[PBEsol] Si: silicon with 1 As and 2 C added, and 2 Si removed, structure d0e35a: energy from the start = 0.53 eV